Simulation summary

When TaNO in C2/m, No. 12 (uniaxial [001] strain of +1.6%) is calculated with GGA-PBEsol (remark: doubtful), the m_h* (harmonic average over directions) is 1.077 mₑ.

When InGaAlP₃ in P3m1, No. 156 is calculated with GGA-PBE, the m_h* (harmonic average over directions) is 0.229 mₑ.

When β-Ge₃N₄ (+1% (0001) biaxial strain) is calculated with r2SCAN+D3(BJ) (remark: doubtful), the m_h* (harmonic average over directions) is 3.888 mₑ.

When Pb2F2ClBr in P4mm (-1.5% uniaxial strain along [100]) is calculated with GGA-PBE (remark: doubtful), the m_h* (harmonic average over directions) is 1.446 mₑ.

We ran GGA-PBE on Li₂MgSi₂O₆ in R-3, No. 148 (external pressure of 3 GPa) and found that its m_h* (harmonic average over directions) is 2.610 mₑ.

When ordered ZnTe₀.₇₅S₀.₂₅ in Cm, No. 8 is calculated with GGA-PBEsol, the m_h* (harmonic average over directions) is 0.229 mₑ.

When MgZnIn4O8 in F-43m is calculated with GGA-PBEsol (remark: doubtful), the m_h* (harmonic average over directions) is 1.590 mₑ.

We ran GGA-PBEsol on TiSiO₄ in P2, No. 3 (-1% (001) biaxial strain) (remark: doubtful) and found that its m_h* (harmonic average over directions) is 2.232 mₑ.